| crystal | system | method | remark | activation energy relative to the separately adsorbed reactants [eV] |
|---|---|---|---|---|
| reaction Rh(EtCp)(CO)2* + H* → Rh(CO)2* + EtCpH* on Rh(111) precovered with 10.2 H per nm² | 1.57 nm² cell, EtCpH: 1-ethylcyclopentadiene | optB88-vdW//rev-vdW-DF2 | the same calculation in rev-vdW-DF2 missed its lab check on clean surfaces' barriers; the barrier may be too high, as the path starts above the reactants' lowest state | 1.89 |